Calculated properties

| Compound | Symmetry | System | Method | Remark | Result |
|---|---|---|---|---|---|
| Zr at the coincidence interface of Cu(111) with β-Si3N4(0001) | - | substituting for Cu 0.3 Å from the interface plane, one solute atom per 0.50 nm², matched at 9:1 surface cells, rotated by 0°, Si3N4 strained by -0.3% and -0.3% | r²SCAN | not checked against measurements; an idealized interface, with no sites tried inside the Si3N4 | segregation energy ΔE_seg from a bulk Cu substitutional site (negative if bound) -1.40 eV |
| Si(100)(2×1)-Cl, one Cl atop each dimer atom | - | etch step (*Si)SiCl3 → *SiCl + SiCl2(g) (SiCl2 leaving; once the site has reacted with 2 HCl), 1.18 nm² cell | transition-state theory on r2SCAN+rVV10 | this method missed its lab check on barriers; includes the strain of a crowded layer | log10 of the rate constant for crossing the barrier (in s⁻¹) at 25 °C -15.6; log10 of the rate constant for crossing the barrier (in s⁻¹) at 250 °C -3.3; log10 of the rate constant for crossing the barrier (in s⁻¹) at 600 °C 3.3 |
| the reaction AlH(CH3)2* → AlH(CH3)* + CH3* on Al-terminated θ-CuAl2(001) precovered with 6.8 CH3 per nm² | - | 1.46 nm² cell | RPBE//rev-vdW-DF2 | this method puts whole depositions too far uphill; the surface itself rearranges; the layer rearranges into a higher form than its reference, and a lower one may exist | ΔE_r (each adsorbed species calculated separately) 0.27 eV |
| reactant complex of the gas-phase reaction HfCpCl3 + Si(OH)(OSiH3)3 → HfCp(OH)Cl2 + SiCl(OSiH3)3 | - | singlet; second reactant: a molecular model of a lone silanol; surface modeled: silica | ωB97X-D3(BJ) | - | d(Hf–Cl) for the bond broken by the reaction 2.43 angstrom; Mayer bond order of the Hf–Cl bond broken in the reaction 0.87; d(Si–O) for the bond broken by the reaction 1.68 angstrom; Mayer bond order of the Si–O bond broken in the reaction 1.00; separation of the hafnium and oxygen atoms between which the reaction forms a bond 2.30 angstrom; bond order (Mayer) of the Hf–O bond formed on going from reactants to products 0.37 |
| reaction Mo((CH3)3CN)(N(CH3)2)* → Mo((CH3)3CN)* + N(CH3)2* on Si-terminated tetragonal MoSi2(112) | - | - | r2SCAN+rVV10//rev-vdW-DF2 | this method puts whole depositions too far uphill | ΔE_r (each adsorbed species calculated separately) 0.17 eV |
| cyclo[CH(O)CHCHCHCHCH]* + * → cyclo[CCHCH(O)CHCHCH]* + H* over Mo(321) | - | - | RPBE//rev-vdW-DF2 | not checked against measurements | ΔE_r (each adsorbed species calculated separately) 0.16 eV |
| Al(CH₃O)(CH₃)₂ on Al-terminated Al₃Ta(110) | - | - | detailed balance with unit sticking on r2SCAN+rVV10//rev-vdW-DF2 | the same calculation in rev-vdW-DF2 missed its lab check on binding energies | log10 of the thermal desorption rate constant k_des in s⁻¹ at 200 °C -4.3; log10 of the thermal desorption rate constant k_des in s⁻¹ at 300 °C -0.3; log10 of the thermal desorption rate constant k_des in s⁻¹ at 400 °C 2.5 |
| gallium–iodine neutral-atom pair in isolation | - | lowest electronic state found, spin-unrestricted | scalar-relativistic r2SCAN | - | S² expectation value at an internuclear distance of 0.7 Å 0.00; S² expectation value at an internuclear distance of 0.8 Å 0.00; S² expectation value at an internuclear distance of 0.9 Å 0.00; S² expectation value at an internuclear distance of 1 Å 0.00; S² expectation value at an internuclear distance of 1.1 Å 0.00; S² expectation value at an internuclear distance of 1.2 Å 0.00 |
| amorphous oxide with a metal composition of In:Ga:Zn = 1:3:2 | - | H atom (neighbours Ga at 1.68 Å (which has 3 O), Ga at 1.74 Å (3 O); nearest O at 2.75 and 2.79 Å) at an O vacancy holding two H (charge +2; as one H on metal and a hydroxyl; the missing O was bonded to 2 Ga and 1 Zn; nearest metals Ga at 1.9 Å, Ga at 2.0 Å, Zn at 2.9 Å, Ga at 3.3 Å and Ga at 3.3 Å) | HSE06 on r2SCAN geometries | such values missed their lab check, which had only other elements; a learned potential made the glass | electric quadrupole coupling constant C_Q of the ²H nucleus 0.061 MHz; quadrupolar asymmetry parameter η_Q 0.61 |
| zinc-blende SiGe | F-43m | interstitial C, an ordered alloy, charge -1, spin 1/2, about Cs symmetry, nucleus: Ge with 4 Si at 2.42 to 2.51 Å, 3.45 Å from the atom with the most spin | DD-PBE0 on HSE06 geometries | the isotropic part lacks core polarization | isotropic component of the germanium-73 hyperfine tensor -36.0 MHz; ⁷³Ge anisotropic hf coupling A_aniso (A∥ = A_iso + 2A_aniso) 0.75 MHz |
| alpha-quartz SiO₂ | P3₂21 | nearest-neighbor Mg_Si–F_O pair, charge 0, spin 1/2, about C1 symmetry, nucleus: O with 1 Si at 1.57 Å and 1 Mg at 1.82 Å, 2.97 Å from the atom with the most spin | PBEsol on HSE06 geometries | HSE06, which gave the structure, may spread the hole too far | isotropic ¹⁷O HFCC -5.75 MHz; anisotropic part b of the ¹⁷O hyperfine interaction (A∥ = a_iso + 2b) -19.8 MHz; eQV_zz/h at the ¹⁷O nucleus -1.65 MHz; Voronoi atomic spin population ρ 0.137 electrons |
| Si-terminated IrSi(011) slab with one Al atom substituted for Si in its uppermost atomic plane | - | axes b < a < c | r2SCAN+rVV10 on rescaled rev-vdW-DF2 geometries | the same calculation in rev-vdW-DF2 missed its lab check on pure metals | ΔE_sub (Al from Al(s), Si to Si(s)) 0.01 eV; segregation energy relative to the equivalent site 4.5 Å below the surface (negative if this site is favored) -0.30 eV |
| gas-phase reaction Mo(PF3)6 → Mo(PF3)5 + PF3 | - | - | optB88-vdW//PBE0-D3(BJ) | the same calculation in ωB97M-V missed its lab check | ΔH_298K of reaction 162.5 kJ mol⁻¹ |
| NiAl | Pm-3m | randomly distributed N interstitials, 6.1 per 100 lattice sites | LDA on PBEsol geometries | - | electronic density of states at the Fermi energy, N(E_F) 0.37 states/(eV atom) |
| clean W(110) | - | reaction [C5H14NSi]* + Hf(NMe2)4 → NMe2* + [C5H14NSi]Hf(NMe2)3* (Hf(NMe2)4 = tetrakis(dimethylamido)hafnium) at a full inhibitor layer of (dimethylamino)trimethylsilane (bound by SiMe3(NMe2) → SiC5H14N* + ½ H2; 2.0 per nm²), 1.48 nm² cell, gas at 10 Pa | transition-state theory on r2SCAN+rVV10 | not checked against measurements; with estimated vibrations | log10(A / s⁻¹) for the reaction from the adsorbed state at 250 °C 8.5; log10 of the rate constant from the adsorbed state in s⁻¹ at 250 °C -13.0 |
| SiOCl + Cl⁻ channel of DEA to gaseous SiOCl₂ | - | - | ωB97M-V//ωB97X-D3(BJ) | not checked against measurements | thermodynamic threshold (T = 0 K) 0.76 eV |
| single Co atom on free-standing ML 1T-HfS₂ with a top-bottom S vacancy pair at the shortest possible separation | - | at the transition state for passing through | r2SCAN+rVV10 | the spin state depends on the k-mesh | Hirshfeld spin moment of Co 1.27 μB; total magnetisation 1 μB |
| substrate-free SnO₂ film (tetragonal rutile, P42/mnm) with (001) orientation and 8 layers of cations | - | bare | r2SCAN+rVV10 | not checked against measurements; the k-mesh can miss a band edge | mean IE of the two faces 6.71 eV; mean electron affinity of the two faces 5.53 eV; computed E_g (counting any surface states) 1.18 eV |
| amorphous oxide with a metal composition of In:Ga:Zn = 1:3:6 | - | Zn atom (bonded to 4 O at 1.86 to 2.15 Å), defect-free, quenched sample 1 | r²SCAN | such values missed their lab check; a learned potential made the glass | zinc-67 quadrupolar coupling C_Q -27.6 MHz; quadrupolar asymmetry parameter η_Q 0.85 |
| the gas-phase reaction HfCp2Cl2 + Si(NH2)3 → HfCp2Cl + SiCl(NH2)3 | - | second reactant: a molecular model of a K centre, which is a threefold Si with an unpaired electron; surface modeled: silicon nitride | r2SCAN-D4//ωB97X-D3(BJ) | not checked against measurements; a far lower saddle may exist; strong spin-orbit coupling is left out | activation enthalpy ΔH‡ at 298 K for the doublet pathway from isolated reactants -1.4 kJ mol⁻¹ |
| amorphous Al2O3 with 7.2 F per nm² | - | reaction Al(NH3)* + NH3(g) → Al(NH3)2* at a top Al atom (originally bonded to 2 O and 2 F), 1.11 nm² cell | ωB97M-V//r2SCAN+rVV10 | not checked against measurements; a state may be metastable; one patch of a glass that a learned potential made; the surface is metastable, as it has a lower form | reaction energy of the ligand's uptake -1.27 eV |
| transition state for the gas-phase ligand-exchange reaction WOCl₄ + SiH₂Cl₂ → WH(O)Cl₃ + SiHCl₃ | - | singlet path | ωB97X-D3(BJ) | - | r_Si–Cl (forming bond) 2.30 angstrom; Mayer bond order of the incipient Si···Cl bond 0.72 |
| NO adsorbed at the bare (110) facet of RuAl | - | coverage 1.00 per nm², intact | r2SCAN+rVV10 | this method missed its lab check; at best metastable, as a reacted form is lower in r2SCAN+rVV10 | adsorption energy, defined as E(adsorbate/surface) − E(surface) − E(free adsorbate) -2.84 eV |
| wurtzite ZnO | - | nearest-neighbor Sn_Zn–Sn_Zn pair, charge +2 | r²SCAN | such values missed their lab check | initial-state shift in O 1s core-electron binding energy (ΔCEBE) from its perfect-crystal value, for a single atom 1.6 Å from the defect center 1.33 eV; initial-state O 1s core-level binding energy shift relative to the pristine crystal, averaged over 3 atoms at 2.6 Å from the defect center (lower value of 2 inequivalent site types at that distance) 1.40 eV; O 1s BE(defective) − BE(pristine), initial state only, single atom, higher-valued of 2 kinds of site at 2.6 Å from the defect centre 1.46 eV; initial-state chemical shift of the O 1s binding energy with respect to the defect-free host, averaged over 2 atoms located 3.3 Å from the center of the defect 1.58 eV; initial-state chemical shift of the O 1s binding energy with respect to the defect-free host, averaged over 2 atoms located 3.6 Å from the center of the defect 0.84 eV |
| wurtzite AlN | - | nearest-neighbor Si_Al–Ge_Al pair, charge 0, Cs symmetry, atom: the defect's Si, with 4 N as neighbours | r²SCAN | - | largest principal self-force constant with all other atoms frozen 38.4 eV/Å²; middle eigenvalue of the on-site force-constant matrix with all other atoms held fixed 29.5 eV/Å²; lowest eigenvalue of the single-atom Hessian (all other atoms frozen) 28.8 eV/Å² |
| gaseous Fe(OAc)2⁻ | - | quartet, rearranged, anion of: bis(acetato)iron | ωB97X-D3(BJ) | - | vibrational zero-point energy 2.760 eV |
| 4H-SiC | - | nearest-neighbor V_Si–P_Si pair, 4H polytype, charge -2, spin 1/2, on the hexagonal site of Si and the quasi-cubic site of Si, about C1 symmetry, nucleus: C with 3 Si at 1.78 to 1.79 Å, 3.38 Å from the atom with the most spin | r2SCAN on HSE06 geometries | in a test radical the isotropic part was over 25% off the all-electron value | isotropic HFCC for ¹³C 34.6 MHz; b(¹³C) (where A∥ = a + 2b) 13.5 MHz |
| oxygen vacancy (V_O) close to the interface between amorphous Al₂O₃ and amorphous InGaZn₄O₇ | - | 0.4 Å into the amorphous Al2O3 from interface 2, total charge +1, reaction: H in the O vacancy → the vacancy + H on a nearby anion | HISS + transition-state theory with a kT/h prefactor | one path at one site in one model; not checked against measurements | log10 k_f (k_f in s⁻¹, ZPE-corrected) at 125 °C -4.1; log10 k_f (k_f in s⁻¹, ZPE-corrected) at 400 °C 3.1; log10 k_−1 (k_−1 in s⁻¹, reverse step, ZPE-corrected) at 125 °C 5.0; log10 k_−1 (k_−1 in s⁻¹, reverse step, ZPE-corrected) at 400 °C 8.5 |
| SnCl(NH₂)₂⁻ + Cl dissociation channel of electron attachment to an isolated SnCl₂(NH₂)₂ molecule | - | - | r2SCAN-D4//ωB97X-D3(BJ) | not checked against measurements | thermodynamic threshold (T = 0 K) 1.05 eV |
| fluorinated m-HfO₂(-111) slab with 18.3 F atoms per nm² of surface | - | O atom (bonded to H and C; donating an H bond to F) of intact adsorbed acetic acid, coverage 0.76 per nm² | r2SCAN ΔSCF on r2SCAN+rVV10 geometries | not checked against measurements; the surface is metastable, as it has a lower form; a bond of the surface opens | XPS chemical shift of O 1s vs. O bonded to H and C in the free AcOH molecule 0.53 eV; initial-state part of the O 1s shift (relative to O bonded to H and C in gaseous AcOH) 1.93 eV; final-state (screening) part of the O 1s shift (relative to O bonded to H and C in gaseous AcOH) -1.40 eV |
| Si-C bond-breaking step in the aqueous etch of SiF₃-CH₃ (cluster model of an organosilicate low-k dielectric) by water aided by ethylenediamine | - | 3 further explicit waters, etchant at 1 mol/L, associative path | r2SCAN-D4/SMD//B3LYP-D4 | this method missed its lab check | Gibbs free energy of association of the separated reactants into the reactant complex at 25 °C 29.3 kJ mol⁻¹; relative free energy ΔG of the adduct IM1 at 25 °C (separated reactants taken as zero) -25.1 kJ mol⁻¹; free energy of the second transition state (Si–O bond formation and hydrogen transfer) with respect to the isolated reactants at 25 °C 14.9 kJ mol⁻¹; G(INT2, adduct) − G(separated reactants) at 25 °C 14.3 kJ mol⁻¹; Gibbs energy of the third transition state relative to the separated reactants (Si-C breaks and H transfer, 25 °C) 99.6 kJ/mol; ΔG(separated reactants → product complex) at 25 °C -124.9 kJ mol⁻¹ |
| gas-phase reaction BH2(NEtMe) → BH + HNEtMe | - | - | r2SCAN-D4//PBE0-D3(BJ) | not checked against measurements; the program warned about an electronic state | ΔH_298K for the reaction 528.6 kJ mol⁻¹ |